Computed values

| crystal | functional | min. Ir-Ir interatomic distance, d_min [angstrom] |
|---|---|---|
| Σ33 (225)[1-10] symmetric tilt grain boundary in fcc Ir | r²SCAN | 2.49 |